Compound & Space group & System & Functional & Remark & ²⁹Si HFC Axx (principal value of smallest magnitude) [MHz] & ²⁹Si hyperfine parameter A2 (principal values ordered by magnitude) [MHz] & ²⁹Si principal hyperfine coupling constant of largest magnitude [MHz] \\
\hline
diamond cubic Si & Fd-3m & Sn on Si's site next to interstitial C, charge -1, spin 1/2, about Cs symmetry, nucleus: Si with 1 C at 1.79 Å, 2 Si at 2.31 Å and 1 Sn at 2.62 Å, 2.67 Å from the atom with the most spin & HSE06 & probably depends on the cell's size; the isotropic part lacks core polarization & -48.5 & -49.5 & -53.9 \\
4H-silicon carbide & - & interstitial cobalt, 4H polytype, charge +1, spin 1, about C3v symmetry, nucleus: Si with 4 C at 1.81 to 1.98 Å and 1 Co at 2.12 Å, 2.12 Å from the atom with the most spin, mean of 3 alike & HSE06 & the isotropic part lacks core polarization & 3.37 & 3.89 & 5.81 \\